First-principles data

Q: What does LDA give for Rh₃AgGa₂ [P2/m, no. 10]?
A: The density of electronic states g(E) within roughly 0.2 eV on either side of the Fermi level is 0.554 states/eV per atom.

Q: What does PBEsol give for WRh₂Al [P4/mmm, no. 123]?
A: The atomic volume is 13.8 Å3/atom.

Task: estimate the PBEsol result for Ru₃Pt₂Ni [P4/mmm, no. 123] (+1.5% (100) biaxial strain, out-of-plane dimension fixed) (remark: without LO-TO splitting).
Answer: highest phonon wavenumber at q = 0 (without LO–TO splitting) 230 cm⁻¹

Task: estimate the PBEsol result for orthorhombic platinum monosilicide [Pnma, no. 62] (under +6.75% shear between [010] and [100]).
Answer: computed electronic band gap 0.00 eV
As measured, unstrained PtSi (B31, Pnma) has a band gap of 0 eV (a metal, no gap).

Q: What does r2SCAN give for Rb₄HFBr₂ [P2/m, no. 10]?
A: The static dielectric constant κ is 6.4.

Q: What does optB88-vdW give for ordered TiPdNiIn₀.₅Al₀.₅ [P4̄m2, no. 115] (constrained to the Ti₂Pd₂Au₂InAl lattice)?
A: The computed electronic band gap is 0.00 eV.

Task: estimate the HSEsol result for RbIBr2 [R-3m].
Answer: bulk modulus B_0 11 GPa

Q: What does PET-MAD-S 1.6 (machine-learned potential) give for TiRh7 [Fm-3m]?
A: The G_Hill is 136.2 GPa, the polycrystalline Young's modulus (Hill) is 341.9 GPa, the single-crystal elastic constant C11 is 359.1 GPa, the single-crystal elastic constant C12 is 169.1 GPa, the single-crystal elastic constant C44 is 173.5 GPa and the Poisson's ratio from the Hill-averaged bulk and shear moduli is 0.255.

Q: What does LC-ωPBE give for ordered MgS₀.₅Te₀.₅ [R3̄m, no. 166]?
A: The computed electronic band gap is 5.68 eV.

Q: What does r2SCAN+SOC give for YScAl2Ge2 [Pm]?
A: The atomic volume is 19.1 Å3/atom.

Task: estimate the PBEsol result for TaVN₂ [P31m, no. 157] (constrained to the TaNbN₂ lattice) (remark: doubtful).
Answer: density of electronic states g(E) within roughly 0.4 eV on either side of the Fermi level 0.312 states/eV per atom

Task: estimate the HSE06 result for Li₂ScF₅ [Immm, no. 71] (P = 6 GPa).
Answer: computed E_g (direct) 8.671 eV

Task: estimate the r2SCAN result for Cs₂Al₂P₂S [C2/m, no. 12] (under biaxial strain of -2% in the (001) plane).
Answer: strain energy E_s 6.200 meV atom⁻¹ and average in-plane normal stress (+ tensile, − compressive) -1.836 GPa

Q: What does HSE06+BSE give for SrAs₂Sc₂O₇ [R32, no. 155]?
A: The E_b (lowest direct exciton) is 1.158 eV, the spectral position of the lowest-energy bright exciton is 4.406 eV and the n(589 nm) with excitonic effects is 1.919.

Q: What does r2SCAN give for Sb₂AlAs₃ [P3̄m1, no. 164]?
A: The ρλ along the c-axis is 11.53 10⁻¹⁶ Ω m².

Task: estimate the MACE-MPA-0 (machine-learned potential) result for Zn2OS [I-42d].
Answer: atomic volume 15.8 Å3/atom